F2(ads) on clean Ir(111), coverage 0.98 per nm², reacted: split into 2 × F (on Ir), 1 F-F bond opened
functional: vdW-DF2
shortest F(adsorbate)-Ir(surface) bond length: 1.99 Å